| crystal | symmetry | functional | shear modulus of elasticity [GPa] | Young's modulus [GPa] |
|---|---|---|---|---|
| orthorhombic W2Mo3Si3 | #72 | r²SCAN | 135 | 347 |
| triclinic ScVO4 | #2 | r²SCAN+U | 38 | 99 |